| compound | space group | method | TCR at room temperature [% per K] | volume resistivity at 77 K [μΩ·cm] | electrical resistivity ρ at room temperature of a 8 nm wire oriented along the most favourable of the three axes [μΩ·cm] | 300 K current-weighted mean free path of conduction electrons [nm] | Drude scattering time τ at room temperature [fs] | electronic thermal conductivity from the Wiedemann–Franz law at room temperature [W/(m K)] |
|---|---|---|---|---|---|---|---|---|
| HoZn3 | No. 62 | r2SCAN meta-GGA | 0.35 | 6.9 | 42 | 5.3 | 9.5 | 21 |
| Zr5Ni4Al | No. 83 | r2SCAN meta-GGA | 0.35 | 14 | 60 | 3.1 | 8.7 | 9.5 |
| Ni3Ge4 | C2/m | r2SCAN meta-GGA | 0.36 | 3.7 | 26 | 6.3 | 10 | 32 |
| B20 PtAl | - | r2SCAN meta-GGA | 0.36 | 4.0 | 73 | 19 | 26 | 32 |